First-principles data

crystal & space group & functional & remark & energy of formation [eV per atom] \\
\hline
BeZn3SeTe3 & Cm & r²SCAN & - & -0.58 \\
Y2Fe3Al & P6_3/mmc & HSE06 & doubtful: it includes the strain energy of another functional's geometry & -0.07 \\
Ba3PbMg2F12 & Amm2 & PBEsol & - & -3.52 \\
Pd3Ni3Ge2Si & P-62m & r²SCAN & - & -0.49 \\
Pd3AgCu2 & P-3m1 & r²SCAN & - & -0.08 \\
Sc2Zn2O5 & P-3m1 & r²SCAN & - & -2.69 \\
BaSrZrS2Te2 & Cmcm & PBEsol & - & -1.71 \\
Rb2Mg2BiAs & Imma & PBEsol & - & -0.57 \\
CuZrF6 (copper(II) hexafluorozirconate) & C2/m & PBEsol & - & -2.85 \\
Lu3InS2O4 & P1 & MACE-MPA-0 (machine-learned potential) & - & -2.64 \\
Pd8Si2P & C2/m & PET-OMat-S (machine-learned potential) & - & -0.57 \\
K3HSe2O8 (tripotassium hydrogen diselenate) & C2/m & OFR2 & - & -1.27 \\